{"formula": "Si DB backed by three O atoms near the Si(001)/SiO2 interface", "case": "3.1 Å into the amorphous SiO2 from interface 1, total charge 0, reaction: Si• + H2O → Si-OH + H", "xc": "HSE06", "remark": "one path at one site in one model; the bonds that change differ from those named; the released atom ends up bonded, not free; not checked against measurements", "energy of the transition state relative to the neutral dangling bond alone and H2O in the gas [eV]": 0.12, "energy of the final state relative to the neutral dangling bond alone and H2O in the gas [eV]": -1.54}